formula, space group, functional, result
Y6RhTe2, #189, r2SCAN+rVV10, resistivity–mean free path product along the worst axis 53.6 ×10⁻¹⁶ Ω m²; spin polarization of the current 5 %
Au8In3Ge2, #12, r²SCAN, resistivity–mean free path product along the worst axis 19.2 ×10⁻¹⁶ Ω m²
Mg3IrZn8, R3m, r²SCAN, resistivity–mean free path product along the worst axis 26.8 ×10⁻¹⁶ Ω m²
Sc3Pt4, R-3, r²SCAN, resistivity–mean free path product along the worst axis 22.9 ×10⁻¹⁶ Ω m²
Pd3Pt2Zn3, #71, r²SCAN, resistivity–mean free path product along the worst axis 15.5 ×10⁻¹⁶ Ω m²
Ca3Ni, Cmcm, r2SCAN+rVV10, resistivity–mean free path product along the worst axis 44.7 ×10⁻¹⁶ Ω m²
Hg2PaBr5, #139, r2SCAN+rVV10, resistivity–mean free path product along the worst axis 819 ×10⁻¹⁶ Ω m²
Sr4Zn3In, Pmm2, r²SCAN, resistivity–mean free path product along the worst axis 56.7 ×10⁻¹⁶ Ω m²